r2SCAN, with independent particles predicts that Co₅Al₈ (I4̄3m, #217) has a film extinction coefficient at 248 nm of 3.04 and a real part of the film's complex refractive index at 248 nm of 2.67. r2SCAN gives Ta₂Ge(101) (Pnma, #62) a vacuum work function of 4.2 eV.